Computed values

TlInNP in R3m, at 3 GPa
functional: PBEsol
calculated electronic band gap: 0.0 eV

LaYAl2O6 in P4/mmm
functional: PBE
C33: 344.2 GPa
C44: 146.3 GPa

Ru3Co6Cu5 in P3m1, +0.5% uniaxial strain along [0001]
functional: PET-OMat-S (machine-learned potential)
V/N: 12 Å3/atom

GaBN2 in P3m1
functional: AM05
formation energy from the elements: -0.7 eV per atom